Calculations on (101) cleavage of orthorhombic ZrSi2 (space group Cmcm) (C49 structure, axes c < a < b, cut through an atomic plane whose atoms are split between the two faces, Si outermost on one face and Zr and Si on the other) with r2SCAN (remark: not checked against measurements; this cut was chosen for its relaxed work, and a flat one may break fewer bonds) yield an ideal work of separation W_sep to create two unrelaxed surfaces of 3.91 J m-2, an ideal cleavage strength (rigid separation) of 25.5 GPa, an opening displacement at peak traction of 0.56 Å and an unrelaxed cleavage energy per broken bond of 0.67 eV. With r2SCAN+rVV10 on r2SCAN geometries, we obtain for (110) cleavage of cubic CeO2 (space group Fm-3m) (cubic fluorite lattice, fracture between atomic layers initially separated by 1.92 Å, both terminating layers containing cerium and oxygen) (remark: not checked against measurements) an ideal work of separation W_sep to create two unrelaxed surfaces of 3.41 J m-2 and an ideal cleavage strength (rigid separation, estimated at the opening where the r2SCAN stress peaks) of 21.8 GPa. With r2SCAN, we obtain for (211) cleavage of cubic LiF (space group Fm-3m) (interlayer spacing 0.81 Å at the cut, mixed Li/F termination on both faces) (remark: not checked against measurements) an ideal work of separation W_sep to create two unrelaxed surfaces of 4.14 J m-2, an ideal cleavage strength (rigid separation) of 21.6 GPa, an opening displacement at peak traction of 0.6 Å and an unrelaxed cleavage energy per broken bond of 0.63 eV. With r2SCAN+rVV10 on r2SCAN geometries, we obtain for cleavage on the (0001) plane of AuSn (space group P63/mmc) (NiAs-type structure, cut between atomic planes 1.40 Å apart, with Sn outermost on one side and Au on the other) (remark: not checked against measurements) an ideal work of separation W_sep to create two unrelaxed surfaces of 2.44 J m-2 and an ideal cleavage strength (rigid separation, estimated at the opening where the r2SCAN stress peaks) of 13.0 GPa. With r2SCAN+rVV10 on r2SCAN geometries, we obtain for cleavage on the (10-11) plane of MoSi2 (space group P6222) (C40 structure, a cut that shares one atomic plane's atoms between the two sides, with Si outermost on both sides) (remark: not checked against measurements; r2SCAN probably overstates the clean faces' magnetism; treated as a metal, though r2SCAN gives it a small gap; this cut was chosen for its relaxed work, and a flat one may break fewer bonds) an ideal work of separation W_sep to create two unrelaxed surfaces of 5.34 J m-2 and an ideal cleavage strength (rigid separation, estimated at the opening where the r2SCAN stress peaks) of 37.2 GPa. Calculations on (110) cleavage of cubic TaN (space group Fm-3m) (interlayer spacing 1.55 Å at the cut, mixed Ta/N termination on both faces) with r2SCAN+rVV10 on r2SCAN geometries (remark: not checked against measurements; in r2SCAN the structure is unstable, or nearly so, even before it's strained; r2SCAN probably overstates the clean faces' magnetism; the slab has begun to turn into another phase) yield an ideal work of separation W_sep to create two unrelaxed surfaces of 5.66 J m-2.